rutile tin(IV) oxide, gap: G0W0, wavelength: 589, thickness: 500
functional: G₀W₀@r2SCAN
calculated target G0W0 bandgap for the scissors-shifted spectrum: 3.31 eV
observed: band gap = 3.6 eV (bulk)

thallium tetracyanoborate (TlBC4N4) [I41/a], gap: G0W0, wavelength: 589, thickness: 500
functional: G₀W₀@r2SCAN
calculated target G0W0 bandgap for the scissors-shifted spectrum: 8.04 eV

Li3LaP2 [P-3m1], gap: G0W0, wavelength: 589, thickness: 500
functional: G₀W₀@r2SCAN
calculated target G0W0 bandgap for the scissors-shifted spectrum: 1.04 eV

behierite (tantalum orthoborate), gap: G0W0, wavelength: 589, thickness: 500
functional: G₀W₀@r2SCAN
calculated target G0W0 bandgap for the scissors-shifted spectrum: 5.63 eV